{"compound": "Pd₂Al", "space_group": "#62", "method": "rev-vdW-DF2", "volume per atom [A^3/atom]": 14.5}